Within PET-OMAD-S (machine-learned potential), ZnWO4 in C2 is found to have a relative energy E<sub>rel</sub> (reference: P2/c ordering) of 139.3 meV atom⁻¹. Within PET-OMat-S (machine-learned potential), ordered Sn<sub>0.75</sub>Ge<sub>0.25</sub>Te in #69 is found to have a relative energy E<sub>rel</sub> (reference: P2/c ordering) of 8.814 meV atom⁻¹. TaGaO<sub>4</sub> in #30 was studied in r²SCAN+rVV10 (remark: doubtful: it includes the strain energy of another functional's geometry), where its relative energy E<sub>rel</sub> (reference: P2/c ordering) equals 26.89 meV atom⁻¹. HgIn<sub>4</sub>Te<sub>3</sub> in #69 was studied in DFT (LDA) (remark: doubtful: it includes the strain energy of another functional's geometry), where its relative energy E<sub>rel</sub> (reference: P2/c ordering) equals 48.27 meV atom⁻¹. TaInO<sub>4</sub> in #5 was studied in MACE-MPA-0 (machine-learned potential), where its relative energy E<sub>rel</sub> (reference: P2/c ordering) equals 41.20 meV atom⁻¹. Sn<sub>3</sub>In<sub>3</sub>Pd<sub>4</sub> in #6 was studied in r²SCAN+D3(BJ) (remark: doubtful: it includes the strain energy of another functional's geometry), where its relative energy E<sub>rel</sub> (reference: P2/c ordering) equals -4.572 meV atom⁻¹. InNbO4 in P21212 was studied in DFT-HSE06, where its relative energy E<sub>rel</sub> (reference: P2/c ordering) equals 87.17 meV atom⁻¹.